Computed values

1. substrate-free 1L 2H-WS$_{2}$ containing an intralayer N interstitial: r²SCAN+rVV10 (remark: the same atoms are lower as another defect; not checked against measurements) formation energy for charge state q = 0, with N$_{2}$ gas as the source 3.73 eV
2. I_S defect in a free-standing 1T-HfS$_{2}$ monolayer: rev-vdW-DF2 (remark: depends on the cell's size; a lower bound, as the guest's own compounds aren't counted; not checked against measurements) Hf-rich formation energy for charge state q = 0, with iodine supplied from solid I -1.34 eV, S-rich formation energy for charge state q = 0, with iodine supplied from solid I 1.01 eV